First-principles data

At the HSE06-D3(BJ)//r2SCAN+rVV10 level, the reaction AlI2* + F* + SiI4(g) → AlI3* + SiFI3(g) at a top Al atom (originally bonded to 5 F) on α-AlF3(01-12) at its fivefold site (1.92 nm² cell) (remark: not checked against measurements; a state may be metastable) shows a reaction energy of the ligand's uptake of 0.97 eV. According to RPBE//r2SCAN+rVV10, the reaction Mg(PMe3)* + PMe3(g) → Mg(PMe3)2* at a top Mg atom (originally bonded to 5 Cl) on MgCl₂(101̄4) (1.56 nm² surface cell) (remark: not checked against measurements; a state may be metastable) has a reaction energy of the ligand's uptake of 0.69 eV. According to ωB97M-V//r2SCAN+rVV10, the reaction Hf* + CF3COOH(g) → Hf(CF3COO)* + H* (on O) at a top Hf atom (originally bonded to 6 O) on clean m-HfO₂(1̄11) (1.31 nm² surface cell) (remark: not checked against measurements) has a reaction energy of the ligand's uptake of -3.15 eV. According to HSE06-D3(BJ)//r2SCAN+rVV10, the reaction Zn* + F* + Hacnac(g) → Zn(acnac)* + HF(g) (acnac = 4-iminopent-2-en-2-olate) at a top Zn atom (originally bonded to 4 F and 1 O) on fluorinated wurtzite ZnO(10-10), with 11.9 F per nm² (1.34 nm² cell) (remark: not checked against measurements; the surface is metastable, as it has a lower form) has a reaction energy of the ligand's uptake of -0.54 eV. According to RPBE//r2SCAN+rVV10, the reaction Ga* + F* + Hacac(g) → Ga(acac)* + HF(g) at a top Ga atom (originally bonded to 6 F) on six-coordinated surface site of GaF₃(011̄2) (2.01 nm² surface cell) (remark: not checked against measurements) has a reaction energy of the ligand's uptake of -0.17 eV. According to r2SCAN+rVV10, the reaction In* + CH3COOH(g) → In(CH3COO)* + H* (on O) at a top In atom (originally bonded to 5 O) on bare bixbyite-type In₂O₃(111) (1.78 nm² surface cell) (remark: not checked against measurements; a state may be metastable) has a reaction energy of the ligand's uptake of -2.26 eV. At the HSE06-D3(BJ)//r2SCAN+rVV10 level, the reaction La* + CO(g) → La(CO)* at a top La atom (originally bonded to 9 F) on LaF₃(0001) (1.33 nm² surface cell) (remark: not checked against measurements) shows a reaction energy of the ligand's uptake of -0.35 eV. According to HSE06-D3(BJ)//r2SCAN+rVV10, the reaction Al* + F* + Zn(C2H5)2(g) → Al(C2H5)* + ZnF(C2H5)(g) at a top Al atom (originally bonded to 4 F and 2 O) on glassy AlOF (on a reconstructed surface, cell area 1.39 nm²) (remark: not checked against measurements; one site of one small amorphous model) has a reaction energy of the ligand's uptake of 0.79 eV. At the HSE06-D3(BJ)//r2SCAN+rVV10 level, the reaction Al* + F* + HCl(g) → AlCl* + HF(g) at a top Al atom (originally bonded to 3 O and 3 F) on fluorinated α-Al₂O₃(0001), θ(F) = 15.3 nm⁻² (1.37 nm² surface cell) (remark: not checked against measurements) shows a reaction energy of the ligand's uptake of 0.95 eV. At the HSE06-D3(BJ)//r2SCAN+rVV10 level, the reaction Ni(dmae)* + Cl* + Hdmae(g) → Ni(dmae)2* + HCl(g) (dmae = 2-dimethylaminoethoxide) at a top Ni atom (originally bonded to 5 Cl) on NiCl₂(101̄4) (1.44 nm² surface cell) (remark: not checked against measurements) shows a reaction energy of the ligand's uptake of -0.19 eV. At the rev-vdW-DF2//r2SCAN+rVV10 level, the reaction GaH* + F* + H2(g) → GaH2* + HF(g) at a top Ga atom (originally bonded to 3 F and 2 O) on fluorinated β-Ga2O3(010), with 11.6 F per nm² (1.37 nm² cell) (remark: not checked against measurements; a state may be metastable; the surface is metastable, as it has a lower form) shows a reaction energy of the ligand's uptake of 1.37 eV. At the r2SCAN+rVV10 level, the reaction In(acac)2* + F* + Sn(acac)2(g) → In(acac)3* + SnF(acac)(g) at a top In atom (originally bonded to 6 F) on InF₃(011̄2) (1.17 nm² surface cell) (remark: not checked against measurements; a state may be metastable; crowded by its periodic images) shows a reaction energy of the ligand's uptake of 0.63 eV.